Formula & Theory & Remark & Static k value \\
\hline
amorphous silicon aluminum oxynitride (Si0.58Al0.42O1.215N0.384) & r²SCAN & a learned potential made the glass & 6.47 \\
amorphous indium zinc oxide (In0.94Zn0.06O1.47) & r²SCAN & a learned potential made the glass & 16.0 \\
amorphous aluminum lutetium zirconium oxynitride (Al0.51Lu0.41Zr0.08O0.616N0.616) & r²SCAN & a learned potential made the glass & 13.6 \\
a-Ge0.46Se0.38As0.16 & r²SCAN & a learned potential made the glass & 19.4 \\